With HISS + transition-state theory with r2SCAN prefactors, we obtain for O-vacancy defect in low-density a-InGaZnO4 (5.24 g cm⁻³) (structure 8, 168 atoms per cell) (remark: a learned potential made the glass; not checked against measurements) an activation energy of diffusion for the defect in the +2 charge state, 100–400 °C of 1.83 eV and a log₁₀(D₀ / cm² s⁻¹) for charge state +2, 100–400 °C of -1.1.